Calculated properties

Compound & Space group & Functional & Bulk elastic modulus [GPa] & experimental value \\
\hline
Sr$_4$Mg$_3$CdCo$_4$P$_8$O$_{32}$ & P1 & r2SCAN+U & 93 & - \\
Sc2RuRh & Fm-3m & r2SCAN & 153 & - \\
NdNiP2 & I-4m2 & r2SCAN & 121 & - \\
M'-yttrium tantalate & - & r2SCAN & 157 & - \\
Bi$_3$La$_4$Te & R-3m & r2SCAN+rVV10 & 55 & - \\
Sc2GeTe4 & C2/m & r2SCAN+rVV10 & 40 & - \\
trirutile-type nickel antimonate & - & r2SCAN+U & 202 & - \\
RuIn$_{15}$Ag$_{16}$Te$_{24}$Se$_8$ & P1 & r2SCAN+rVV10 & 47 & - \\
CuGaSeS & I212121 & r2SCAN & 77 & - \\
CdRh$_2$Fe & P4/mmm & r2SCAN & 178 & - \\
SmTiPt6 & P4/mmm & r2SCAN & 209 & - \\
V$_2$Si & Pnma & r2SCAN & 140 & - \\
Y$_2$Se$_3$ (yttrium(III) selenide) & R-3m & r2SCAN+D4 & 28 & - \\
Ti$_3$SiC$_2$ (titanium silicon carbide) & P6$_3$/mmc & r2SCAN & 194 & bulk modulus 190 GPa \\
FeMnSi & Pnma & r2SCAN & 169 & - \\
Ga$_2$ScTh$_2$ & P4/mbm & r2SCAN & 80 & - \\